According to SevenNet-l3i5+D3(BJ) (machine-learned potential), a neutral lutetium-site vacancy (next to 2 Ni) in Lu4NiCd in F-43m (24-atom cell, from the pure elements) has a defect formation energy of 2.1 eV. At the PBEsol level, a neutral hafnium-site vacancy in ordered Hf0.5Ti0.5O2 in Pmn21 (24-atom cell, from the pure elements) (remark: doubtful: it includes the strain energy of another functional's geometry) shows a defect formation energy of 17.0 eV. According to LDA, neutral interstitial selenium in BiSb3Se3Te3 in Cm (30-atom cell, from the pure elements) (remark: doubtful: it includes the strain energy of another functional's geometry) has a defect formation energy of 1.1 eV. According to PBE+D3(BJ), a neutral aluminum-site vacancy in AlCu in R-3m (32-atom cell, Al-rich) (remark: doubtful: it includes the strain energy of another functional's geometry) has a defect formation energy of 1.4 eV. According to r2SCAN+D3(BJ), a neutral tantalum-site vacancy (next to 3 S and 3 Se) in ordered TaMoS0.5Se3.5 in P3m1 (36-atom cell, from the pure elements) has a defect formation energy of 4.3 eV. At the r2SCAN+rVV10 level, a neutral germanium-on-antimony antisite in ScGe2SbTe5 in P3m1 (36-atom cell, from the pure elements) (remark: doubtful: it includes the strain energy of another functional's geometry) shows a defect formation energy of 0.2 eV. At the PBE level, a neutral O vacancy (site 6 of 6) in Zr3HfO8 in Amm2 (24-atom cell, from the pure elements) shows a defect formation energy of 5.9 eV. According to PBE, a neutral manganese-site vacancy in CsCl-type MnHg in Pm-3m (32-atom cell, Hg-rich) has a defect formation energy of 0.2 eV. At the PBE level, a neutral titanium-on-tellurium antisite in a sheet of TiSTe (under +1% of biaxial strain in its plane, 36-atom cell, from the pure elements) shows a defect formation energy of 2.6 eV. According to PET-MAD-S 1.6 (machine-learned potential), a neutral silicon-site vacancy (site 3 of 7) in ordered Sn0.2Ge0.1Si0.7 in Imm2 (30-atom cell, from the pure elements) has a defect formation energy of 1.7 eV. According to optB88-vdW, a neutral tantalum-site vacancy in TaWSSe3 in P3m1 (24-atom cell, from the pure elements) has a defect formation energy of 4.2 eV. At the PBEsol level, a neutral germanium-site vacancy (next to 4 Ge) in Ge5Si in Cm (under +1% of biaxial strain in the (001) plane, 30-atom cell, Si-rich) (remark: doubtful) shows a defect formation energy of 2.6 eV.